DFT results

Within r2SCAN+rVV10, Sn2CaCl6 (space group Amm2) is found to have a formation energy of -1.73 eV atom⁻¹.
CoMoO(PO4) (space group Pnnm) was studied in r2SCAN+U, where its largest site-resolved magnetic moment equals 2.49 μB, its μ_0M_s equals 0.00 T and its energy by which FM order is favored over the best competing order equals -133 meV per magnetic atom.